Calculated properties

| compound | symmetry | system | functional | density of states within about 0.4 eV of the Fermi level [states/eV per atom] |
|---|---|---|---|---|
| cubic MnMo<sub>2</sub>Ti | F-43m, cubic | Fe<sub>Mn</sub>, 1 in 8 | PBEsol | 0.685 |